DFT results

the reaction Ir(MeCp)(cod)(g) → Ir(s) + 37/4 C(s) + 19/4 CH4(g), cod: 1,5-cyclooctadiene | rev-vdW-DF2 (remark: this method missed its lab check, putting depositions too far uphill) | reaction energy (electronic) -5.68 eV | reaction Gibbs energy at 200 °C with all gaseous species at partial pressures of 1 bar -8.34 eV | reaction Gibbs energy at 300 °C with all gaseous species at partial pressures of 1 bar -8.84 eV | reaction Gibbs energy at 400 °C with all gaseous species at partial pressures of 1 bar -9.31 eV
intermediate in the aqueous cleavage of the Si-O bond of Si(OSiH3)2(CH3)-OSiH3 (a cluster model of a low-k organosilicate) by water (helped by NH4⁺), 3 further explicit waters, etchant at 1 mol/L, associative path; at this point: adduct | B3LYP-D4/C-PCM | Si-O bond distance (bond to the leaving group) 1.881 Å
ordered Hf0.5Zr0.5O2 [Pc], zirconium–oxygen divacancy, polar orthorhombic phase, Hf and Zr in alternate (001) planes, charge -3, spin 1/2, on the O site with 1 Hf and 2 Zr at a mean 2.11 Å, about C1 symmetry, nucleus: O with 2 Zr at 2.09 to 2.27 Å and 2 Hf at 2.12 to 2.25 Å, 2.09 Å from the atom with the most spin | DD-PBE0 on HSE06 geometries | ¹⁷O A_iso -15.1 MHz | ¹⁷O anisotropic HFCC A_aniso (A∥ = A_iso + 2A_aniso) -2.08 MHz | CQ(¹⁷O) -1.28 MHz | Voronoi spin population of the atom 0.015 electrons
bare wurtzite ZnO(10-10), ordered monolayer of the thiol C10H5F17S (R-SH → RS* + H*, R = 1H,1H,2H,2H-perfluorodecyl, H* on a surface anion), molecular coverage 2.39 nm⁻², 2 per periodic cell | optB88-vdW on rev-vdW-DF2 geometries (remark: not checked against measurements) | monolayer formation energy per molecule from the uncoated substrate and the vapor (negative values favorable) -3.11 eV
α-quartz SiO2 [P3221], Ge on Si's site next to Ge on Si's site, charge -1, spin 1/2, about C1 symmetry, nucleus: O with 1 Si at 1.59 Å and 1 Ge at 1.79 Å, 1.79 Å from the atom with the most spin | HSE06 (remark: this charge is never the stable one) | principal component of A(¹⁷O) with the smallest absolute value -27.5 MHz | intermediate-magnitude principal value of the ¹⁷O hyperfine tensor -27.8 MHz | ¹⁷O A-tensor eigenvalue of largest magnitude -40.0 MHz | core spin-polarisation contribution to A_iso(¹⁷O) 2.40 MHz
In-Ga-Zn oxide (amorphous, 4:1:1 metal atomic ratio), Ga atom (bonded to 4 O; 2.07 Å from the defect) at an O vacancy (charge +2; the missing O was bonded to 3 In and 1 Ga; nearest metals Ga at 2.1 Å, In at 2.5 Å, In at 2.5 Å, In at 2.6 Å and Zn at 2.8 Å) | HSE06 on r2SCAN geometries (remark: such values missed their lab check; a learned potential made the glass; the sign means little, as η is near 1) | C_Q (e²qQ/h) of ⁷¹Ga 21.2 MHz
outward H diffusion step at the NiSi(010) surface terminated by Ni and Si, axes b < a < c, 1.7 H atoms/nm², from its most stable site up to 2.15 Å deep to that on the surface, no tunneling | BEEF-vdW + harmonic transition-state theory on rescaled rev-vdW-DF2 geometries and vibrations (remark: not checked against measurements) | log₁₀ rate constant (s⁻¹) at 200 °C 12.2 | log₁₀ rate constant (s⁻¹) at 300 °C 12.4 | log₁₀ rate constant (s⁻¹) at 400 °C 12.5
the aqueous cleavage of the Ge-H bond of GeH2(GeH3)-H (a cluster model of germanium) by F⁻, 3 further explicit waters, etchant at 1 mol/L, direct path with no adduct | B3LYP-D4/C-PCM (remark: this method missed its lab check; ωB97M-V's barriers for Ge and SiGe are far above those from measured etch rates) | rise in G at 25 °C evaluated between the same two points as the ωB97M-V barrier 173.4 kJ/mol